* 4H-silicon carbide, pair made of titanium on the silicon site and magnesium on the silicon site (Ti_Si–Mg_Si), 4H polytype, charge -1, spin 1/2, on the quasi-cubic site of Si and the quasi-cubic site of Si, about C1 symmetry, nucleus: Si with 4 C at 1.85 to 1.89 Å, 1.85 Å from the atom with the most spin, mean of 2 alike: PBEsol on HSE06 geometries (remark: the isotropic part lacks core polarization) isotropic part of the ²⁹Si hyperfine tensor 16.8 MHz, axial component b of the ²⁹Si hyperfine tensor (A∥ = a + 2b) 0.14 MHz